Calculated properties

Calculations on Al5AsSb4 (R3m) with DFT-r2SCAN yield a computed minimum direct energy gap of 0.830 eV.